Computed values

Within DFT-PBEsol, the band of the twist of GeH2 bonded to two Si (mixed with the wag of GeH2 bonded to two Si; one mode per cell) at the reacting site before the step Cl* + H* → HCl(g) (with one atom from each of two neighbouring top atoms that aren't dimerised (SiH-Cl and GeH-H); each site atom also has an outer H) on Si(001)-2×1 with all other surface sites capped by H (2.4 nm² cell) is found to have a wave number (harmonic) of 556 cm-1. Within DFT (r2SCAN), a complex of aluminum-site carbon and aluminum-site carbon in alpha-Al₂O₃ (charge -4, C1 symmetry, local vibrational mode: the 4th highest of 5, shared by the defect's C and C) (remark: its lab check passed, but had no case like this) is found to have a wave number within the harmonic approximation of 1067 cm-1 and an ω_harm (both defect ¹²C → ¹³C) of 1043 cm-1. The band of the C-H stretch of CH2 bonded to C and N (the lower in wavenumber of 2 such; one mode per cell) at the reacting site after the step O-H* + O-Hf(NEtMe)3* → (O)2Hf(NEtMe)2* + HNEtMe (earlier: Hf(NEtMe)4 binds at O-H and loses NEtMe as HNEtMe) on amorphous SiO2 with 4.1 OH per nm² (1.5 nm² cell) was studied in rev-vdW-DF2 (remark: such values missed their lab check in r2SCAN+rVV10; one small patch, and a learned potential made the glass; the product may have lower forms), where its wave number (harmonic) equals 2870 cm-1. Within DFT (r2SCAN), a complex of hafnium-site zirconium and a nitrogen interstitial defect in monoclinic HfO₂ (space group P2₁/c) (charge -1, at a 3-fold site of O, C1 symmetry, local vibrational mode: the only one, mainly a stretch of O-N) (remark: its lab check passed, but had no case like this) is found to have a wave number within the harmonic approximation of 877 cm-1, a ν̃_harm (¹⁴N → ¹⁵N at the defect's N) of 863 cm-1 and a ¹⁸O-labelled mode wavenumber in the harmonic approximation (label replacing one ¹⁶O at 1.50 Å from the N of the defect) of 854 cm-1. Within HSE06 at r2SCAN's lattice, a complex of gallium-site silicon and a zinc antisite on the gallium site in InGaZnO₄ (space group P2/m) (Ga and Zn ordered in rows, charge 0, C1 symmetry, local vibrational mode: the 3rd highest of 4, mostly of atoms other than the defect's Si) (remark: its lab check passed, but had no case like this) is found to have a wave number within the harmonic approximation of 815 cm-1. The band of the scissor of NH2 bonded to Si (7 modes per cell) at the reacting site before the step N-H* + MoCl5 → N-MoCl4* + HCl on (0001)-oriented β-Si₃N₄ with 6.0 NH₂ and 6.0 NH surface species per nm² (1.5 nm² cell) was studied in rev-vdW-DF2 (remark: such values missed their lab check in r2SCAN+rVV10), where its intensity-weighted average harmonic wavenumber equals 1483 cm-1.